At the PW6B95-D3(BJ)//ωB97X-D3(BJ) level, the insertion reaction Si(CH3)4 + SiF2 → CH3Si(CH3)2SiF2CH3 in the gas phase (remark: the same calculation in ωB97M-V missed its lab check on activation energies) shows an activation enthalpy at 298 K relative to the separated reactants on the singlet surface of 123.3 kJ mol⁻¹.
According to r2SCAN-D4//ωB97X-D3(BJ), the gas-phase ligand-exchange reaction MoHCl3 + AlH3 → MoH2Cl2 + AlH2Cl (remark: not checked against measurements) has a ΔH_rxn at 298 K of -18.4 kJ mol⁻¹.
At the HSE06 on r2SCAN geometries level, an O atom (bonded to 3 Ga; 2.94 Å from the defect) at an O vacancy with one H 2.4 Å away (charge -1; as H on metal; the missing O was bonded to 3 Ga; the metals nearest to the vacant site are Ga at 1.4 Å, Zn at 2.0 Å, Ga at 2.3 Å, Zn at 3.0 Å and Ga at 3.2 Å) in amorphous In-Ga-Zn oxide (In:Ga:Zn = 1:2:1) (remark: such values missed their lab check; a learned potential made the glass; metals trap two of the electrons, and in HSE06 such forms are almost never as stable as charge +1) shows an electric quadrupole coupling constant C_Q of the O-17 nucleus of 5.70 MHz.
At the r2SCAN level, a Zn atom (neighbours O at 1.91, 1.92, 1.99 and 2.13 Å; nearest metal Zn at 2.77 Å; 3.87 Å from the defect) at an O vacancy (charge +2; the missing O was bonded to 3 Ga; nearest metals Ga at 1.8 Å, Ga at 2.2 Å, Ga at 2.5 Å, Zn at 2.9 Å and Zn at 3.8 Å) in amorphous GaZnO_x (Ga/Zn = 1/1) (remark: such values missed their lab check; a learned potential made the glass; includes a lasting rearrangement of the glass) shows a ⁶⁷Zn C_Q of 22.4 MHz and an asymmetry parameter η of the electric field gradient tensor of 0.56.
According to harmonic transition-state theory on rev-vdW-DF2, hydrogen transfer from adsorbed SiH2CH3 to the Si-terminated HfSi(210) surface (b < c < a setting) to form adsorbed SiHCH3 (remark: this method missed its lab check on barriers) has a log10 k_fwd (s⁻¹) at 200 °C of 10.8, a log10 k_fwd (s⁻¹) at 300 °C of 11.2, a log10 k_fwd (s⁻¹) at 400 °C of 11.6 and a log10 of the reverse rate coefficient in s⁻¹ per surface site at 300 °C, for unit coverages of the reacting species of 11.8.
According to transition-state theory on RPBE//r2SCAN+rVV10, the reaction O-SnBr3* + H2O → O-SnBr2(OH)* + HBr (co-reactant's ligand exchange; following O-H* + SnBr4 → O-SnBr3* + HBr; the grafted Sn is bonded to one O and one OH of the surface) on hydroxylated rutile SnO2(110) with 4.7 on-top OH and 4.7 bridging OH per square nanometre (1.29 nm² surface cell) (remark: r2SCAN+rVV10 missed its lab check on barriers; sensitive to the slab's thickness) has a log10 r (r in s⁻¹ per free site), from the gas phase at 1 Torr and 100 °C of -6.9, a log10 r (r in s⁻¹ per free site), from the gas phase at 1 Torr and 200 °C of -5.1, a log10 r (r in s⁻¹ per free site), from the gas phase at 1 Torr and 300 °C of -3.9 and a log10 r (r in s⁻¹ per free site), from the gas phase at 1 Torr and 400 °C of -3.0.
At the PBEsol level, O-deficient antipolar orthorhombic (Pbca) HfO2 with 3.12% of the O sites vacant, uncompensated (in-plane lattice fixed to that of the (111)-oriented polar phase under +2% biaxial strain, own lowest-energy orientation, Hf32O62 supercell) (remark: not checked against measurements) shows a smallest pseudocubic lattice constant of 5.045 Å, a second-longest pseudocubic lattice parameter of 5.063 Å and a largest of the three pseudocubic cell lengths of 5.264 Å.
According to r2SCAN ΔSCF on r2SCAN+rVV10 geometries, a surface Ti atom (bonded to 7 Si, and to Cl of the adsorbate; 0.1 Å above the adsorbate-free surface's top heavy atom) beside reacted AlMeCl2 (inserted into a surface bond) on bare C54-TiSi2(001) (coverage 0.64 per nm²) (remark: its lab check passed, but had no case like this; the thin slab distorts; the surface is metastable, as it has a lower form; its calibration, in a metal, may not carry over; other products may be lower) has a BE(Ti 2p3/2) relative to the Fermi edge with single-line experimental calibration of 454.03 eV.